| formula | space group | system | theory | remark | result |
|---|---|---|---|---|---|
| a-InGaZnO4 obtained at a quenching rate of 270 K ps⁻¹ | - | O atom (bonded to 3 In and 1 Zn; 2.78 Å from the defect) at interstitial H (charge +1; as a hydroxyl; nearest metals In at 2.5 Å, Zn at 2.5 Å, Zn at 2.7 Å, Zn at 2.7 Å and In at 2.7 Å) | HSE06 on r²SCAN geometries | such values missed their lab check; a learned potential made the glass | electric quadrupole coupling constant C_Q of the O-17 nucleus 2.82 MHz |
| dried amorphous SiO2, with strained, exposed Si and 1.4 free OH per nm² | - | reaction MoOCl4 → MoOCl2* + Cl* + Cl* (in which further bonds part too, opening one of the surface's Si-O bonds), 1.45 nm² cell | optB88-vdW//r²SCAN+rVV10 | r2SCAN+rVV10 missed its lab check on barriers; a lower path may exist; one patch of a glass that a learned potential made; the slab has a lower form | activation energy from the adsorbed state 0.01 eV; ETS − E(separated reactants) -0.87 eV |
| monoclinic HfO2 | P21/c | point defect B_i, spin magnetic moments of 1 and 0 μB in charge states 0 and -1, respectively | HISS + one-dimensional multiphonon theory with HSE06 coupling | one charge is never the lowest (negative U); one vibration describes it poorly; near or past the s-wave limit, so it only shows fast capture; such values missed their lab check badly, and real capture can be far faster | direct NMP electron capture cross section, 300 K, charge state 0 1.9e-13 cm² |
| sinoite (Si2N2O) | - | H_i–P_Si pair, charge +1, spin 1/2, about C1 symmetry, nucleus: N with 3 Si at 1.71 to 1.74 Å, 2.54 Å from the atom with the most spin | HSE | this charge is never the stable one | site-projected net spin of p character (PAW sphere) 0.022 electrons |